Calculated properties

1. clean TiN(100) surface, reaction RuO4 → RuO3* + O* at a full inhibitor layer of thiophene (bound by thiophene → C4H3S* + ½ H2; 3.9 per nm²), less one molecule per cell,, supercell area of 1.78 nm²: r2SCAN+rVV10 (remark: an unconfirmed saddle; other bonds change too) Bader charge on the reacting Ti atom in the transition state 1.96 e, Bader charge on the reacting Ru atom in the transition state 1.33 e, Bader charge on the reacting O atom in the transition state -0.97 e